DFT results

## capacitor at V = 0 (film: wurtzite Ga0.67Sc0.33N (0001), both electrodes: TaC (111) with C termination), monodomain layer 8 cation planes thick, lower-fraction cation ordered into zigzag chains, abrupt junctions, B1-phase TaC strained to be commensurate with the layer, plane index rising toward the interface P points to
r²SCAN+rVV10 results
remark: not checked against measurements
plane-resolved DOS at E = E_F in cation plane no. 7: 0.0021 per eV per cation
plane-resolved DOS at E = E_F in cation plane no. 8: 0.017 per eV per cation

## bare Ge(100) slab with p(2×2) dimer buckling, C atom (in C2H5; bonded to 2 H and C, and to Ge of the surface) of reacted GaEt3 (split into C4H10Ga (on Ge) and C2H5 (on Ge)), adsorbed at a surface density of 0.78 × 10¹⁴ per cm²
HSE06 ΔSCF on r²SCAN+rVV10 geometries results
remark: not checked against measurements; other products may be lower
C 1s CLS relative to C bonded to 2 H, C and Ga in gas-phase TEGa: -0.79 eV

## clean TiN(100), ordered monolayer of the thiol C12H23F3S (R-SH → RS* + ½ H2, R = 12,12,12-trifluorododecyl)
BEEF-vdW on rev-vdW-DF2 geometries results
remark: not checked against measurements; a small difference, which magnifies errors
grafting energy per additional molecule between grafting densities of 3.20 and 3.74 nm⁻² (negative = favourable): 0.5 eV
grafting energy per additional molecule between grafting densities of 3.74 and 4.48 nm⁻² (negative = favourable): -3.0 eV

## SiC [P63mc], C PKA, single 22.6 eV recoil event, 4H structure, one of the nonequivalent lattice sites, 4-fold coordinated by Si, 192-atom simulation cell, T = 0 K, initial velocity ~3° from directly away from a bonded atom, at 68° to a nearest-neighbor direction and 112° to the c-axis, aimed 1.6 Å wide of the Si atom 3.2 Å ahead
r²SCAN molecular dynamics results
kinetic energy of the primary knock-on atom at 24.41 fs: 4.85 eV
kinetic energy of the primary knock-on atom at 36 fs: 2.29 eV
kinetic energy of the primary knock-on atom at 54.6 fs: 1.36 eV
kinetic energy of the primary knock-on atom at 80.75 fs: 0.16 eV
kinetic energy of the primary knock-on atom at 122.53 fs: 0.21 eV
kinetic energy of the primary knock-on atom at 180.21 fs: 0.08 eV